Simulation summary

## ordered Hg0.25Mg0.75Te0.75Se0.25 (Pm)
PBEsol results
volume per atom: 31.8 Å³/atom

## Tl2SeI4 (I4/mmm)
PBEsol results
volume per atom: 39.3 Å³/atom

## WRuIrRh (Pmmm)
AM05 results
volume per atom: 13.9 Å³/atom

## Cd3Hg2Se5 (R3m)
PET-OMAD-S (machine-learned potential) results
volume per atom: 28.4 Å³/atom